FeIr₂ (space group P2₁/m, #11), neutral Fe monovacancy, Ir-rich environment, 24 atoms per supercell by r2SCAN meta-GGA (remark: doubtful: it includes the strain energy of another functional's geometry) -> defect formation enthalpy ΔH_f 1.61 eV
Au3Ag3Al2 (space group P-62m), neutral O interstitial, 24-atom cell, from the pure elements by SOGGA (remark: doubtful: it includes the strain energy of another functional's geometry) -> defect formation enthalpy ΔH_f -1.48 eV
Ca3Pd4Bi2 (space group C2/m), (001) surface, 8.9 Å film by r2SCAN+SOC -> electronic density of states near the Fermi level (within about 0.2 eV) 0.306 states/eV per atom
Ga₂SeSTe (space group Cc, #9) by WC -> mean atomic volume 26.8 Å³/atom